Calculated properties

- C15b MgCu₄Sn, +0.75% uniaxial strain along [110]: PBE (remark: doubtful) N(E) within ~0.2 eV of EF 0.152 states/eV per atom
- tin diselenide (SnSe₂) [P6₃/mmc]: r2SCAN+rVV10 N(E) within ~0.2 eV of EF 0.372 states/eV per atom, energy relative to the 1T phase 269.2 meV/atom
- TaNb₃C₃ [R3m], +1% biaxial strain in the (0001) plane: PBE N(E) within ~0.2 eV of EF 0.364 states/eV per atom, E(ε) − E(0) 4.075 meV/atom, average in-plane stress (σxx + σyy)/2 (tensile > 0) 5.115 GPa
- WIn₂B₂ [Imm2], +1.12% shear strain between [100] and [010]: PBEsol N(E) within ~0.2 eV of EF 0.325 states/eV per atom, E(ε) − E(0) 0.335 meV/atom, τ 0.616 GPa
- CoPtAgAl [F4̄3m]: revPBE (remark: doubtful) N(E) within ~0.2 eV of EF 0.970 states/eV per atom, largest local spin magnetic moment μ_spin 1.423 Bohr magnetons
- PtNiTe₂ [R3m], +0.8% biaxial strain in the (0001) plane: PBEsol N(E) within ~0.2 eV of EF 0.510 states/eV per atom, average Fermi velocity 6.867 10⁵ m/s, E(ε) − E(0) 1.316 meV/atom, average in-plane stress (σxx + σyy)/2 (tensile > 0) 1.224 GPa
- L12 ThRh₃: AM05+SOC N(E) within ~0.2 eV of EF 0.897 states/eV per atom, average Fermi velocity 4.312 10⁵ m/s
- LiZrPt₂ [Fm3̄m], at 2 GPa: r2SCAN N(E) within ~0.2 eV of EF 0.437 states/eV per atom, average Fermi velocity 8.162 10⁵ m/s
- ZrSnS4 [P-4m2], at 1 GPa: PBEsol (remark: doubtful) N(E) within ~0.2 eV of EF 0.110 states/eV per atom
- GdCo2Si2 [I4/mmm], +2.4% uniaxial strain along [001], other dimensions held: PBE N(E) within ~0.2 eV of EF 0.584 states/eV per atom, spin polarization near the Fermi level 5.51 %, largest local spin magnetic moment μ_spin 6.797 Bohr magnetons, E(ε) − E(0) 5.209 meV/atom, uniaxial stress (tension positive) 4.707 GPa
- LaRu₃Si₂ [P6/mmm], -2.4% biaxial strain in the (0001) plane: PBE (remark: doubtful) N(E) within ~0.2 eV of EF 1.042 states/eV per atom
- NbWSe2Te2 [P3m1]: LDA N(E) within ~0.2 eV of EF 0.554 states/eV per atom
- PtTe [R3̄m], +3% uniaxial strain along [1-100]: PBE+D3(BJ) N(E) within ~0.2 eV of EF 0.483 states/eV per atom, average Fermi velocity 8.118 10⁵ m/s, E(ε) − E(0) 5.088 meV/atom, uniaxial stress (tension positive) 2.475 GPa
- PbCuSe₂ [P4/mmm]: LDA N(E) within ~0.2 eV of EF 0.569 states/eV per atom, average Fermi velocity 5.408 10⁵ m/s
- BaAg₅ [P6/mmm]: PBEsol N(E) within ~0.2 eV of EF 0.439 states/eV per atom
- TiW₃CN₃ [P3m1]: PBEsol N(E) within ~0.2 eV of EF 0.448 states/eV per atom